Computed values

r²SCAN with semicore states predicts that an O atom (bonded to 4 In at 2.14 to 2.40 Å) in am-InGaZnO₄ (defect-free quenched configuration #8) (remark: such values missed their lab check; a learned potential made the glass) has a ¹⁷O quadrupolar coupling constant C_Q of -1.82 MHz.